DFT results

Formula  Space group  Functional  Formation energy per atom [eV atom⁻¹]  measured
orthorhombic IrScHCl  Cmcm  r²SCAN+rVV10  -0.94  -
CdAlBr4  P-3  r²SCAN+rVV10  -1.10  -
rhombohedral Zn3Ge2Te5  R3m  r²SCAN+rVV10  -0.31  -
tetragonal Cd2Au4Sr  I4/mmm  DFT-r2SCAN  -0.51  -
Hg2HfCl6  P-1  rev-vdW-DF2  -1.37  -
Ga2Sb(PO4)3  C2  DFT-r2SCAN  -2.19  -
triclinic NbCu2Cl7  P1  r²SCAN+D4  -1.18  -
tetragonal CdCu2Br4  I-4  DFT-r2SCAN  -0.62  -
rhombohedral ZnCu3RhSc  R3m  DFT-r2SCAN  -0.35  -
trigonal Bi2SeS2  P3m1  DFT-r2SCAN  -0.42  -
monoclinic NaBO2  P21/c  DFT-r2SCAN  -2.40  NaBO2 (R-3c): formation enthalpy = -977 kJ/mol (298 K)
orthorhombic ThCu2Te3  Cmcm  r²SCAN+rVV10  -0.63  -
TiSe  P-6m2  DFT-r2SCAN  -1.28  TiSe (phase not stated): formation enthalpy = -222 kJ/mol, or -1.15 eV/atom (298.15 K, provisional value, uncertainty 42 kJ/mol, phase homogeneity range uncertain, calorimetry)
cubic KRb2SbCl6  Fm-3m  r²SCAN+rVV10  -1.79  -
K4InBr5  I4/m  vdW-DF-cx  -1.56  -
tetragonal Ir2MgB2  P4/nmm  DFT-r2SCAN  -0.37  -